First-principles data

crystal  symmetry  system  functional  result
stannite-type InZn₂CuS₄  -  (102) facet  r2SCAN+rVV10  surface energy 0.71 J/m2
Ba₄As₂I  R3̄m, #166  -  r2SCAN+rVV10  energy of formation -1.46 eV/atom
TbCsS₂  P6₃/mmc, #194  -  rev-vdW-DF2  density 5.15 g/cm³; energy above competing phases -148 meV/atom
Fe3Rh3Ge2  Pmmm  -  r²SCAN  shear modulus 63 GPa; Young's modulus 171 GPa
Hf₄C₃  R3̄m, #166  -  r²SCAN  energy of formation -0.95 eV/atom
Sn₈Fe₇ZnCu₁₆Se₃₂  I4̄2m, #121  -  r²SCAN  energy of formation -0.37 eV/atom
CrLaTeO₆  P3̄1c, #163  (101̄2) facet  r2SCAN+U  ionization energy 5.19 eV
moganite (SiO2)  C2/c  -  r²SCAN  depth of the self-trapped hole's level 1.99 eV; hole self-trapping energy 0.709 eV